DFT results

Formula; Symmetry; System; Functional; Result
hexagonal Zr₃Cu₄Ga₂; P6̄2m; -; DFT-HSE06; "C33 180.9 GPa; C44 99.25 GPa; ν (Hill average) 0.268; aggregate compressional wave velocity V_P 5.392 km/s; polycrystalline transverse sound velocity 3.038 km/s; elastic Debye temperature θ_D 397.6 K"
orthorhombic CsAuMnTe₂; Cmme; fixed CsAuHgTe₂ cell; r2SCAN+rVV10; magnetic moment per atom 1.00 μ_B/atom